1. HfTiN in Cmmm, (010) surface, 3.8 Å film: PBE E_surf 2.5 J/m^2
2. zinc-blende AlSb, (110) surface plane, slab thickness = 11.0 Å: PW91 (remark: doubtful: it includes the strain energy of another functional's geometry) E_surf 0.6 J/m^2
3. LiIr3 in Imm2, (100) surface, 5.3 Å film: PET-OMat-S (machine-learned potential) E_surf 2.6 J/m^2
4. hexagonal SiC in No. 194, (10-10) surface plane, slab thickness = 4.9 Å: WC (remark: doubtful: it includes the strain energy of another functional's geometry) E_surf 2.9 J/m^2 [observed: SiC (hexagonal, P63mc): mean surface energy = 3 J/m²]
5. trigonal GaBP2 in No. 156, (11-20) surface plane, slab thickness = 3.5 Å: PBE E_surf 0.4 J/m^2
6. CsCl-type TlI, (110) surface plane, slab thickness = 8.9 Å: PET-MAD-S 1.6 (machine-learned potential) E_surf 0.2 J/m^2
7. rhombohedral Ca2P in No. 166, (10-11) surface plane, slab thickness = 3.5 Å: PET-MAD-S 1.6 (machine-learned potential) E_surf 0.6 J/m^2
8. rhombohedral CdZn4S4Se in No. 160, (11-20) surface plane, slab thickness = 3.9 Å: PET-MAD-S 1.6 (machine-learned potential) E_surf 0.4 J/m^2
9. trigonal Ga3AlAs4 in No. 156, (11-20) surface plane, slab thickness = 10.0 Å: LDA (remark: doubtful: it includes the strain energy of another functional's geometry) E_surf 0.8 J/m^2
10. tetragonal WGe2 in No. 139, (001) surface plane, slab thickness = 4.1 Å: SevenNet-0 (machine-learned potential) E_surf 0.7 J/m^2
11. MnP-type NiSi in Pnma, (010) surface, 6.8 Å film: CHGNet 0.3.0 (machine-learned potential) E_surf 1.3 J/m^2
12. NbWCN in P3m1, (11-20) surface, 4.4 Å film: PBE E_surf 3.2 J/m^2
13. cubic GaP, (110) surface plane, slab thickness = 13.6 Å: r2SCAN E_surf 0.9 J/m^2 [observed: surface energy = 1.9 J/m² (zinc-blende, (110) face)]
14. C14 Laves phase ZrRe2, (10-10) surface plane, slab thickness = 4.6 Å: PBE E_surf 2.9 J/m^2
15. monoclinic Cd2ZnSTe2 in No. 8, (010) surface plane, slab thickness = 6.6 Å: PBE E_surf 0.3 J/m^2
16. L11 PtCo in R-3m, (11-20) surface, 5.4 Å film: MACE-MPA-0 (machine-learned potential) E_surf 2.0 J/m^2
17. monoclinic CdSe2O5 in No. 15, (001) surface plane, slab thickness = 13.1 Å: PET-MAD-S 1.6 (machine-learned potential) E_surf 0.3 J/m^2
18. orthorhombic NiGe in Pnma, (010) surface, 6.9 Å film: LDA E_surf 1.9 J/m^2
19. orthorhombic ZnSb, (100) surface plane, slab thickness = 9.4 Å: PBE+D3 (remark: doubtful: it includes the strain energy of another functional's geometry) E_surf 0.6 J/m^2
20. trigonal Ta2NbC3 in No. 164, (10-10) surface plane, slab thickness = 5.5 Å: PET-MAD-S 1.6 (machine-learned potential) E_surf 3.6 J/m^2
21. tetragonal Co2AgCu in No. 99, (110) surface plane, slab thickness = 3.8 Å: EAM (force field) E_surf 1.6 J/m^2
22. wurtzite ZnS in No. 186, (10-10) surface plane, slab thickness = 9.8 Å: PBE+D3(BJ) (remark: doubtful: it includes the strain energy of another functional's geometry) E_surf 0.6 J/m^2
23. hcp La, (0001) surface plane, slab thickness = 6.0 Å: rev-vdW-DF2 (remark: doubtful: it includes the strain energy of another functional's geometry) E_surf 0.8 J/m^2
24. monoclinic TiSi2O6 in No. 15, (001) surface plane, slab thickness = 5.0 Å: PBEsol (remark: doubtful: it includes the strain energy of another functional's geometry) E_surf 2.1 J/m^2
25. CoNiGe2 in Pmc21, (010) surface, 11.9 Å film: rev-vdW-DF2 (remark: doubtful: it includes the strain energy of another functional's geometry) E_surf 2.0 J/m^2
26. rhombohedral Ti2CN in No. 166, (11-20) surface plane, slab thickness = 7.5 Å: LDA E_surf 3.7 J/m^2
27. Cd5Se2Te3 in I-4m2, (100) surface, 9.0 Å film: PBEsol+D3 (remark: doubtful: it includes the strain energy of another functional's geometry) E_surf 0.4 J/m^2
28. trigonal CaV2As2 in No. 164, (11-20) surface plane, slab thickness = 5.9 Å: PBEsol (remark: doubtful: it includes the strain energy of another functional's geometry) E_surf 1.1 J/m^2
29. orthorhombic Ti2HfCN2 in No. 44, (010) surface plane, slab thickness = 6.5 Å: PBEsol E_surf 1.7 J/m^2
30. tetragonal LiZrSiP in No. 129, (100) surface plane, slab thickness = 7.1 Å: LDA E_surf 2.1 J/m^2
31. MgHg2S2Se in P3m1, (11-20) surface, 8.4 Å film: PBE+D3(BJ) (remark: doubtful: it includes the strain energy of another functional's geometry) E_surf 0.4 J/m^2
32. zinc-blende MgSe in F-43m, (110) surface, 10.5 Å film: PBE+D3(BJ)+SOC (remark: doubtful: it includes the strain energy of another functional's geometry) E_surf 0.6 J/m^2